Calculated properties

MoNdBa2O6 (space group C2/m) by HSE06 hybrid DFT (remark: 4f levels left out) => theoretical energy band gap 1.3 eV
SnMoTi2 (space group P4/mmm) by r2SCAN meta-GGA => Fermi-level DOS projected onto Ti 3d orbitals (per eV per Ti atom) 0.85, Fermi-level DOS projected onto Mo 4d orbitals (per eV per Mo atom) 0.28, Fermi-level DOS projected onto Sn 5s orbitals (per eV per Sn atom) 0.008, Fermi-level DOS projected onto Sn 5p orbitals (per eV per Sn atom) 0.12
Fe8TiY3 (space group R3m) by r2SCAN meta-GGA => average Bader charge of Y 1.42 e, average Bader charge of Ti 1.06 e, average Bader charge of Fe -0.66 e
Hg2AsF6 (space group C2/m) by r2SCAN+rVV10 => real permittivity ε′ at 633 nm -0.10, absorptive part ε2 of the complex permittivity for 633 nm light 0.16
C8H3BrO4Zn (space group P21/c) by r2SCAN+rVV10 => average volume per atom 12 Å^3/atom
Bi3Pt2Sr2 (space group C2/m) by r2SCAN+rVV10 => imaginary part of the interband dielectric function at 3 eV 11, imaginary part of the interband dielectric function at 5 eV 6.9
MoBi14O24 (space group P1) by r2SCAN meta-GGA => nearest-neighbour Mo–O distance 1.77 Å, nearest-neighbour Bi–O distance 2.08 Å
Ba6IrPdAu2 (space group R3) by r2SCAN meta-GGA => DOS at the Fermi level (SOC included) 0.67 per eV per atom
diindium trisulfide (In2S3) (space group C2/m) by r2SCAN meta-GGA => effective hole mass along the crystallographic c axis 0.45 m0, effective mass of holes normal to the (100) plane 7.4 m0, hole effective mass along the b axis 20 m0
ordered PdSn0.5Si0.5 (space group Pmn21) by r2SCAN meta-GGA => DOS at the Fermi level (SOC included) 0.26 per eV per atom
PdNTe (space group P21/c) by r2SCAN+rVV10 => imaginary part of the interband dielectric function at 3 eV 4.8, imaginary part of the interband dielectric function at 5 eV 5.1
ThCrSrN4 (space group P21/m) by r2SCAN with spin–orbit coupling => spin splitting of the valence band 0.00 meV, valence-band spin-splitting strength αv 0.00 eV Å, SOC-induced conduction-band spin splitting 0.00 meV, coefficient α of the linear-in-k spin splitting in the conduction band 0.00 eV Å
Rh6Fe5V (space group P2/m) by r2SCAN meta-GGA => formation energy per atom -0.2 eV per atom
Ta2Ga3Al (space group C2/m) by r2SCAN meta-GGA => Fermi-level DOS projected onto Ta 5d orbitals (per eV per Ta atom) 0.47, Fermi-level DOS projected onto Ga 4s orbitals (per eV per Ga atom) 0.029, Fermi-level DOS projected onto Ga 4p orbitals (per eV per Ga atom) 0.17, Fermi-level DOS projected onto Al 3p orbitals (per eV per Al atom) 0.10
Ca2Ga (space group Pnma) by r2SCAN meta-GGA => 11 component of the elastic stiffness tensor in Voigt notation 42.4 GPa, 12 component of the elastic stiffness tensor in Voigt notation 23.9 GPa, 13 component of the elastic stiffness tensor in Voigt notation 14.1 GPa, 22 component of the elastic stiffness tensor in Voigt notation 55.0 GPa, 23 component of the elastic stiffness tensor in Voigt notation 25.1 GPa, 33 component of the elastic stiffness tensor in Voigt notation 64.3 GPa
Sr3P6O6N8 (space group P-3) by r2SCAN meta-GGA => formation energy per atom -1.8 eV per atom
CrLi4GeO6 (space group C2) by r2SCAN+U => on-site magnetic moment m_Cr 1.68 Bohr magnetons
PdMn2N (space group R-3m) by r2SCAN with spin–orbit coupling => magnetocrystalline anisotropy K 0.41 MJ/m³, E_MCA 0.063 meV per magnetic atom
Au2MnMg (space group P4/mmm) by r2SCAN meta-GGA => Fermi-level DOS projected onto Mn 3d orbitals (per eV per Mn atom) 0.30, Fermi-level DOS projected onto Au 5d orbitals (per eV per Au atom) 0.052
CuTlSbSe3 (space group P21/m) by r2SCAN+rVV10 => mean ε2 over 800–2500 nm (interband only, no Drude term) 9.7
Zn4Rh5Hf (space group P4/mmm) by r2SCAN meta-GGA => plasma frequency ωp 5.13 eV, vF,rms 6.34 ×10⁵ m/s, ρ·λ 12.2 ×10⁻¹⁶ Ω m², minimum unscreened plasma frequency 4.68 eV, plasma frequency along the direction where it is highest 5.35 eV, ρλ product along the best axis 11.2 ×10⁻¹⁶ Ω m²
Ta3S2 (space group Aem2) by r2SCAN meta-GGA => compression modulus 129 GPa
Eu2CsF8 (space group Cmmm) by HSE06 hybrid DFT => theoretical bandgap Eg for a single spin orientation 8.99 eV
NiCrAs (space group P-62m) by r2SCAN meta-GGA => unsigned quadrupole coupling constant (QCC) of Ni 3.68 MHz, highest ν_NQR(Ni) 1.85 MHz